DFT results

[r2SCAN with HSE06 band edges] langasite-type Ca3Al3NbSi2O14, point defect Ti_Al, defect formation energy minimized over growth conditions: E_form at the VBM (q = 0) = 0.89 eV
[r2SCAN with HSE06 band edges] fluorite-type BaF2, point defect Ba_i, defect formation energy minimized over growth conditions (remark: further charges may be stable): E_form at the VBM (q = +1) = -4.11 eV, E_form at the VBM (q = 0) = 3.50 eV
[r2SCAN+rVV10 with HSE06 band edges] orthorhombic antiperovskite Sr3SiO, point defect Cl_O, defect formation energy minimized over growth conditions (remark: further charges may be stable): E_form at the VBM (q = +1) = 0.97 eV
[r2SCAN with HSE06 band edges] ZrO2 (Pca21), point defect Ru_i, defect formation energy minimized over growth conditions (remark: further charges may be stable): E_form at the VBM (q = +2) = -1.43 eV
[r2SCAN with HSE06 band edges] Cd2ZnS3 (Imm2), point defect Cd_i, defect formation energy minimized over growth conditions (remark: further charges may be stable): E_form at the VBM (q = +2) = -1.45 eV, E_form at the VBM (q = +1) = 0.79 eV, E_form at the VBM (q = 0) = 3.13 eV
[r2SCAN with HSE06 band edges] c-Zr3N4, point defect Nb_Zr, atomic chemical potentials pinned by the products of host decomposition: E_form at the VBM (q = +1) = -0.69 eV, E_form at the VBM (q = 0) = 0.87 eV
[r2SCAN with HSE06 band edges] Si2ON2 (Cmc21), point defect S_O, defect formation energy minimized over growth conditions: E_form at the VBM (q = +2) = 0.60 eV, E_form at the VBM (q = +1) = -0.21 eV, E_form at the VBM (q = 0) = 0.62 eV
[r2SCAN with HSE06 band edges] orthorhombic Sc2Mo3O12, point defect Sc_i, defect formation energy minimized over growth conditions (remark: further charges may be stable): E_form at the VBM (q = +1) = 0.04 eV
[r2SCAN with HSE06 band edges] KScO2 (R-3m), point defect Fe_Sc, defect formation energy minimized over growth conditions: E_form at the VBM (q = +1) = -0.60 eV
[r2SCAN with HSE06 band edges] double perovskite Sr2SmSbO6, point defect W_Sb, defect formation energy minimized over growth conditions (remark: further charges may be stable): E_form at the VBM (q = +1) = -3.04 eV, E_form at the VBM (q = 0) = 1.25 eV, E_form at the VBM (q = -1) = 6.06 eV
[r2SCAN with HSE06 band edges] Hf7ZrO16 (P-1), interstitial O, in the growth that favours it most: E_form at the VBM (q = +2) = 1.17 eV
[r2SCAN with HSE06 band edges] Ba3SiO5 (I4/mcm), Cl on O's site, site 4c at 0 0 0, in the growth that favours it most (remark: further charges may be stable): E_form at the VBM (q = +1) = -2.00 eV